Calculated properties

formula; space group; functional; result
rhombohedral Ca3Ag2InAl6; R-3m; DFT-r2SCAN; "shear modulus 40.7 GPa; Young's modulus 101 GPa; Poisson ratio 0.24; density 4.07 g/cm³; hydrostatic bulk modulus 65.8 GPa; universal anisotropy index 0.06"
KSrCoBr5; C2/c; r²SCAN+U+rVV10; largest spin moment within a sphere 2.62 μB